{"formula": "SbMoN", "sg": "P4/nmm", "xc": "GGA-PBEsol", "density of states within about 0.2 eV of the Fermi energy [states/eV per atom]": 0.283, "directionally averaged bare plasma frequency [eV]": 1.561, "free-carrier plasma energy in the ab plane [eV]": 1.883, "bare c-axis plasma frequency ωp,c [eV]": 0.468, "direction-averaged ρλ [10⁻¹⁶ Ω m²]": 44.05, "(ρλ)_ab [10⁻¹⁶ Ω m²]": 32.16}
{"formula": "TiPBr", "case": "freestanding sheet, uniaxial ΔL/L0 = +1.5% along the in-plane direction orthogonal to a shortest lattice vector", "xc": "optB88-vdW", "remark": "doubtful", "density of states within about 0.2 eV of the Fermi energy [states/eV per atom]": 0.163}
{"formula": "NbTiCSi", "sg": "P4/mmm", "case": "at 4.5 GPa", "xc": "WC", "density of states within about 0.2 eV of the Fermi energy [states/eV per atom]": 0.437, "Fermi velocity averaged over the Fermi surface [10⁵ m/s]": 4.887}
{"formula": "InNaO", "sg": "P4/mmm, no. 123", "xc": "GGA-PBE", "density of states within about 0.2 eV of the Fermi energy [states/eV per atom]": 0.227}